First-principles data

According to PBEsol, Al<sub>3</sub>P<sub>2</sub>As (space group P3m1) has a lowest optical phonon at the zone centre (negative if imaginary) of 74.32 cm⁻¹ and a mean electronic relative permittivity of 8.702.
According to r2SCAN, a sheet of MoSe2 has an electron affinity of 4.04 eV.
According to PBE+U, Ba<sub>4</sub>Sc<sub>2</sub>Ni<sub>2</sub>O<sub>9</sub> (space group Fmmm) has a volume of 16.4 Å³ per atom.
According to HSE06, Cd₃SSeTe (space group No. 8) has a calculated smallest direct gap of 0.835 eV.
According to TPSS, HfNbTi<sub>2</sub>Si<sub>4</sub> (space group Pmm2) has a density of states within about 0.2 eV of the Fermi level of 0.579 states/eV per atom.
According to r2SCAN, KCoSbO<sub>4</sub> (space group R-3) has a magnetic moment of 0.43 μB per atom.
At the SevenNet-0 (machine-learned potential) level, Cd3Zn5S5Se3 (space group Cm) shows a volume of 23.6 Å³ per atom.
At the PBE level, SrCoAl<sub>4</sub> (space group Cmcm) shows a lattice constant a of 4.088 Å, a lattice constant b of 16.41 Å and a lattice constant c of 6.780 Å.
According to PBEsol, SrCuN (space group P6<sub>3</sub>/mmc) has a density of 6.211 g/cm³, a mean distance to the nearest neighbour of 2.348 Å, a lattice constant a of 3.631 Å, a lattice constant c of 7.735 Å and a mean distance from the N site to its 3 nearest neighbours of 2.096 Å.
According to PBE, Ta2NbN3 (space group P-6) (+1% biaxial strain in the (10-10) plane) has a volume of 11.7 Å³ per atom.
At the PBEsol level, SrPbTi<sub>2</sub>O<sub>6</sub> (space group I-42m) (-0.5% biaxial strain parallel to (001)) (remark: doubtful: the result may have an error that comes from the set-up or the analysis) shows an electron effective mass of 0.65 electron masses.
At the PBEsol level, Cd2GeSiO6 (space group R3) (+0.8% uniaxial strain along [0001]) shows a volume of 10.9 Å³ per atom.